Calculated properties

In₂Ti₃, (10-11) film, approx. thickness: 8 Å, orientation: {411} (parent cubic basis), substitution: Cd for outermost In
functional: PBEsol+DMFT
largest paramagnetic-state d-shell local moment at long times: 0.768 μ_B
largest instantaneous d-shell magnetic moment: 1.849 μ_B
mass enhancement factor: 1.521

VNb₂Ta₃As₃P₃ (C2, No. 5), As-site Ge (Ge_{As}) (next to 2 Nb and 4 Ta), doped with 16.7% germanium
functional: DFT (r2SCAN)
lattice constant a: 4.770 angstrom
b-axis lattice constant: 11.49 angstrom
cell parameter along the c axis: 7.531 angstrom
⟨dNN⟩ (dopant site, 6-fold coordination): 2.600 angstrom
per-atom volume change ΔV/V0: 0.117 %

LaRbSe₂ (112̄0) (R3̄m, No. 166), 13.2 Å thick film
functional: hybrid DFT (HSE06)
E_surf: 0.55 J/m^2

SnSTe (Pmc2₁, No. 26)
functional: DFT (r2SCAN)
calculated energy gap: 0.00 eV